| Formula | Symmetry | Theory | Remark | Cell volume per atom [Å3/atom] |
|---|---|---|---|---|
| TaCo6Si6 | No. 191 | r2SCAN meta-GGA | - | 11 |
| CuSn2 | Fm-3m | r2SCAN meta-GGA | - | 22 |
| SrZn2Ge2 | No. 129 | DFT (PBEsol) | - | 20 |
| Nb2PtAl3 | No. 194 | DFT (PBEsol) | - | 15 |
| alpha-BaHfP2O8 | - | MACE-MPA-0 (machine-learned potential) | - | 16 |
| RbAgHgSe2 | I-4m2 | PET-MAD-S 1.6 (machine-learned potential) | - | 28 |
| Mg3Au2In | P4/mmm | r2SCAN meta-GGA | - | 19 |
| IrCo2Ag | R-3m | PET-OMat-S (machine-learned potential) | - | 14 |
| Pd8Al2Sb | C2/m | r2SCAN meta-GGA | - | 15 |
| NiAg2Cu4 | No. 160 | r2SCAN meta-GGA | - | 13 |
| InScO3 | No. 160 | DFT (PBEsol) | - | 13 |
| TiAgIn | No. 12 | DFT (PBEsol) | - | 18 |
| LaAg2AlIn | No. 123 | MACE-MPA-0 (machine-learned potential) | doubtful: it relaxed to a cell whose proportions differ from the given one's by over 8% | 24 |
| AgPd5Al9 | R3 | HSE06 hybrid DFT | - | 16 |
| SiS | No. 12 | r²SCAN+rVV10 | - | 24 |
| BaCuAs | No. 198 | r2SCAN meta-GGA | - | 25 |